Calculated properties

a-SiO2-SrO-P2O5 (molar ratio 58.6:36.6:4.7); r2SCAN+rVV10 (remark: a learned potential made the glass); density 3.228 g/cm³; Young's modulus 58.726 GPa; mean coordination of the cations 4.977; mean bond length 2.074 Å; formation energy -3.085 eV/atom
a-Se66Si21As13; r2SCAN with HSE06's shift (remark: a learned potential made the glass); refractive index at 1550 nm 2.293
amorphous In77Ga14Zr9 oxide; r2SCAN with HSE06's shift (remark: a learned potential made the glass); refractive index at 633 nm 2.094
a-HfO2-TiO2 (39 mol% TiO2, balance HfO2); r2SCAN+rVV10 (remark: a learned potential made the glass); electronic dielectric constant 4.84; static dielectric constant 24.4
a-HfO2-TiO2-Sc2O3 (molar ratio 41.4:40.2:18.3); r2SCAN+rVV10 (remark: a learned potential made the glass); mean Born charge (Hf) 5.16 e; mean Born charge (O) -2.54 e; mean Born charge (Sc) 3.98 e; mean Born charge (Ti) 4.81 e
a-SiO2-Y2O3-B2O3 (molar ratio 82.4:9.4:8.2); r2SCAN (remark: a learned potential made the glass); static dielectric constant 5.280
a-Hf0.7La0.23Si0.07O0.88N0.67; r2SCAN+rVV10 (remark: a learned potential made the glass); electronic dielectric constant 5.38; static dielectric constant 23.5
a-C0.9H0.1 (ρ = 2.588 g/cm³); r2SCAN+rVV10 (remark: a learned potential made the glass); pressure 8.9 GPa
a-Se65Te20Ge15; r2SCAN with HSE06's shift (remark: a learned potential made the glass; this method failed a lab check: Tauc gap, between like materials); computed Tauc gap 1.169 eV
amorphous Si52Al48 oxynitride with 15% N; a learned potential; density 2.651 g/cm³; number density 79.052 atoms/nm³; mean coordination of the cations 4.145
amorphous Ge19Se55Te26; r2SCAN+rVV10 (remark: a learned potential made the glass; its conductivities tend to be high); Cahill-Pohl minimum thermal conductivity at 300 K 0.24 W/(m K); Cahill-Pohl minimum thermal conductivity at high temperature 0.25 W/(m K); longitudinal speed of sound 2.14 km/s; transverse speed of sound 1.18 km/s
a-Se57Sb38S5; r2SCAN+rVV10 (remark: a learned potential made the glass); density 5.15 g/cm³
a-SiO2-B2O3-Al2O3 (molar ratio 75:13.8:11.2); r2SCAN+rVV10 (remark: a learned potential made the glass; the cells have voids); harmonic heat capacity (100 K) 0.278 J/(g K); harmonic heat capacity (150 K) 0.432 J/(g K); harmonic heat capacity (200 K) 0.563 J/(g K); harmonic heat capacity (250 K) 0.675 J/(g K); harmonic heat capacity (300 K) 0.770 J/(g K); harmonic heat capacity (400 K) 0.916 J/(g K)
a-Se62Te25Ge13; r2SCAN+rVV10 (remark: a learned potential made the glass); harmonic heat capacity (500 K) 0.272 J/(g K); harmonic heat capacity (600 K) 0.273 J/(g K)
amorphous Ba45Zn32Si23 oxide; r2SCAN (remark: a learned potential made the glass); static dielectric constant 13.489
a-Se58Si42; r2SCAN+rVV10 (remark: a learned potential made the glass; this method failed its lab check; its conductivities tend to be low); Allen-Feldman thermal conductivity (600 K) 0.181 W/(m K)
amorphous Zr39Hf35Ti17La9 oxide; r2SCAN+rVV10 (remark: a learned potential made the glass; this method failed its lab check; its conductivities tend to be low); Allen-Feldman thermal conductivity (600 K) 1.05 W/(m K)
a-In0.68Ga0.32O1.5; r2SCAN+rVV10 (remark: a learned potential made the glass); density 6.372 g/cm³; Young's modulus 104.022 GPa; mean coordination of the cations 5.208; mean bond length 2.081 Å; formation energy -1.838 eV/atom
a-Ta2O5-HfO2-Y2O3 (molar ratio 57.6:30.5:11.9); r2SCAN+rVV10 (remark: a learned potential made the glass); mean Born charge (Hf) 5.23 e; mean Born charge (O) -2.44 e; mean Born charge (Ta) 5.90 e; mean Born charge (Y) 4.15 e
a-Si0.05C0.58H0.37 (ρ = 2.459 g/cm³); r2SCAN+rVV10 (remark: a learned potential made the glass); Young's modulus 291.658 GPa; mean coordination 3.732; mean bond length 1.578 Å; formation energy 0.283 eV/atom; pressure 19.450 GPa
a-Ta2O5-SiO2 (molar ratio 88.7:11.3); r2SCAN with HSE06's shift (remark: a learned potential made the glass); computed Tauc gap 4.713 eV; refractive index at 633 nm 2.059
a-ZrO2-BaO (molar ratio 86:14); r2SCAN+rVV10 (remark: a learned potential made the glass); Cahill-Pohl minimum thermal conductivity at 300 K 0.94 W/(m K); Cahill-Pohl minimum thermal conductivity at high temperature 1.1 W/(m K); longitudinal speed of sound 5.47 km/s; transverse speed of sound 2.79 km/s
a-SiO2-Ta2O5-ZrO2 (molar ratio 52.4:19:28.6); r2SCAN+rVV10 (remark: a learned potential made the glass; this method failed its lab check; its conductivities tend to be low); Allen-Feldman thermal conductivity (600 K) 0.782 W/(m K)
amorphous Ta50Ti30Nb20 oxide; r2SCAN+rVV10 (remark: a learned potential made the glass; this method failed its lab check; its conductivities tend to be low); Allen-Feldman thermal conductivity (600 K) 0.882 W/(m K)